formula	space group	system	theory	remark	result
Rh(100) with adsorbed CHCHCC	-	-	r2SCAN+rVV10//rev-vdW-DF2	the same calculation in rev-vdW-DF2 missed its lab check	formation energy ΔE_f with respect to gaseous CH₄ and H₂ 4.19 eV
interstitial O near the interfaces of HfO₂ over SiO₂ on Si(110)	-	0.9 Å into the amorphous SiO2 from interface 3, the second interface of SiO2 with HfO2, bonded to 1 Hf + 1 O + 1 Si at charge 0, bonded to 1 Hf + 1 Si at charge -2, Fermi level at the VBM of Si, against O2 molecules	HSE	one site in one model; not checked against measurements	E_form(q = 0) 1.60 eV
HCOO on N(CH₃)₂-precovered Mo(110) (2.7 N(CH₃)₂/nm²)	-	A = 1.12 nm²	RPBE//rev-vdW-DF2	the same calculation in rev-vdW-DF2 missed its lab check on clean surfaces	formation energy taking H₂O(g), CH₄(g) and H₂(g) as reference states 0.93 eV; weakening of adsorption relative to the clean surface (positive if weaker) -0.05 eV
B-precovered Ru(10-15) (11.8 B per nm²) with adsorbed BH₂	-	A = 1.35 nm²	RPBE//rev-vdW-DF2	the same calculation in rev-vdW-DF2 missed its lab check on clean surfaces	formation energy ΔE_f with respect to gaseous BH₃ and H₂ -1.81 eV; weakening of adsorption relative to the clean surface (positive if weaker) 0.39 eV
ruthenium aluminide (RuAl)	Pm-3m	neutral ruthenium vacancy (VRu)	optB86b-vdW on r2SCAN geometries	not checked against measurements	formation energy referenced to bulk Ru 1.69 eV
near-interface Si_Al in an a-Al₂O₃/a-SiO₂ stack	-	4.9 Å into the amorphous Al2O3 from interface 2, at a site bonded to 5 O, Fermi level at the VBM of amorphous Al2O3, against Si and fcc Al	HSE	one site in one model; includes a wider rearrangement of the stack; a hybrid's energy for a metal is a doubtful reference; not checked against measurements	E_form(q = +1) -1.63 eV; E_form(q = 0) 3.55 eV
CHCHNH₂* on Al-terminated Ni₂Al₃(10-11)	-	-	rev-vdW-DF2	this method missed its lab check	formation energy taking CH₄(g), NH₃(g) and H₂(g) as reference states 1.10 eV
cyclo[C(O)CCCHCHCH] adsorbed on Ir(100)	-	-	RPBE//rev-vdW-DF2	the same calculation in rev-vdW-DF2 missed its lab check	formation energy taking H₂O(g), CH₄(g) and H₂(g) as reference states 8.49 eV